First-principles data

DFT-r2SCAN run on CSZr₂ MAX phase finished: density of states within about 0.2 eV of the Fermi level = 0.192 states/eV per atom